Calculated properties

Compound & Space group & Theory & Lowest zone-center optical phonon frequency (negative if imaginary) [cm⁻¹] \\
\hline
Ti5Rh4Al & P4/mmm & DFT (LDA) & 61.09 \\